Calculated properties

compound	symmetry	case	method	AMSET input static dielectric constant ε_0	effective polar optical phonon energy [meV]
HgTe6 (mercury telluride)	C2	temperature: 300, bands: hse06, carriers: electrons, doping: 19	phonons at Γ and the response to a field (r2SCAN+rVV10)	43.1	11
YInTeSe	R3m	temperature: 300, bands: hse06, carriers: electrons, doping: 19	phonons at Γ and the response to a field (r2SCAN+rVV10)	25.8	18
Cu2SiTe3	Cc	-	phonons at Γ and the response to a field (r2SCAN+rVV10)	15.6	28
sulvanite-type copper tantalum telluride	-	temperature: 600, bands: hse06, carriers: holes, doping: 19	phonons at Γ and the response to a field (r2SCAN)	8.8	17
MoSI	F-43m	temperature: 900, bands: hse06, carriers: electrons, doping: 19	phonons at Γ and the response to a field (r2SCAN)	8.8	19
LaCuTeSe	P2_1/c	-	phonons at Γ and the response to a field (r2SCAN+rVV10)	21.0	19
MgCd2ZnSb4 (magnesium cadmium zinc antimonide)	Pc	temperature: 600, bands: hse06, carriers: holes, doping: 19	phonons at Γ and the response to a field (r2SCAN)	26.1	13
half-Heusler TaFeSb	-	temperature: 900, bands: hse06, carriers: holes, doping: 19	phonons at Γ and the response to a field (r2SCAN)	34.2	43